Simulation summary

At the HSE06-D3(BJ)//r²SCAN+rVV10 level, the reaction C3H9Si* + HNMe2 → C5H15NSi + H* (HNMe2 = dimethylamine) at a full inhibitor layer of (dimethylamino)trimethylsilane (bound by SiMe3(NMe2) + H* → SiC3H9* + C2H7N; 0.7 per nm²) on methyl-terminated amorphous SiO2 with residual OH (2.8 Si-CH3 and 1.4 OH per nm²), a model of SiOCH (surface cell area 1.45 nm²) (remark: r2SCAN+rVV10 missed its lab check on layers' densities and losses; a higher saddle may lie on the way; one patch of a glass that a learned potential made; the slab may have a lower form) shows an energy barrier with respect to the adsorbed state of 1.18 eV and a saddle-point energy relative to the isolated reactants of 0.80 eV.